DFT results

Compound & Space group & System & Theory & Remark & Result \\
\hline
GeGa2O4 & Ama2 & - & r²SCAN & - & mean clamped-ion dielectric constant 3.552; direction-averaged n(0) 1.885 \\
LaScO3 & R-3 & on the lattice of LaYO3 & r²SCAN & - & nearest-neighbor distance averaged over all atoms 2.256 angstrom; mean distance between the scandium site and the 6 closest atoms 2.228 angstrom \\
ordered Mg0.8Zn0.2O & I4/mmm & at 9 GPa & DD-r2SCANH & - & calculated Eg (direct) 7.580 eV \\
BaSrZrPdO6 & F-43m & - & LC-ωPBE & - & calculated energy band gap 8.6 eV \\
LuAlCl6 & C2 & - & DD-r2SCANH+SOC & - & calculated energy band gap 8.1 eV \\
NaBiSSe & R3m & - & evGW@r2SCAN & - & calculated energy band gap 2.2 eV \\
In2GaAsBi2 & Cm & - & r²SCAN & - & formation enthalpy 0.0 eV/atom \\
Pt2CuZn & P4/mmm & - & MACE-MPA-0 (machine-learned potential) & - & mean atomic volume 14 Å^3/atom \\
Hf2CrN & Immm & on the lattice of Hf2TiN & GGA-PBEsol & - & lowest zone-centre optic mode frequency (negative when imaginary) 121.9 cm-1 \\
MgHgZnSe3 & P3m1 & - & MACE-MPA-0 (machine-learned potential) & without LO-TO splitting & top zone-centre optical mode 283 cm-1 \\
Ti5HfCN5 & P3m1 & - & SevenNet-0 (machine-learned potential) & without LO-TO splitting & top zone-centre optical mode 611 cm-1 \\
Rb2LiAgThO4 & Cm & - & r2SCAN+D3(BJ) & - & highest Γ-point phonon frequency of the simulation cell 618.0 cm-1 \\